First-principles data

An In atom (neighbours O at 2.08, 2.15, 2.19, 2.24 and 2.30 Å; nearest metal Zn at 3.08 Å; 2.65 Å from the defect) at interstitial H (charge +1; as a hydroxyl; nearest metals Zn at 2.4 Å, In at 2.6 Å, In at 2.7 Å, Zn at 2.9 Å and Zn at 3.0 Å) in melt-quenched amorphous InGaZnO4 (quench rate 3 K/ps) was studied in LAK on r²SCAN geometries (remark: such values missed their lab check, which had only other elements; a learned potential made the glass), where its quadrupole coupling constant C_Q of ¹¹⁵In equals 197 MHz and its η (EFG) equals 0.83.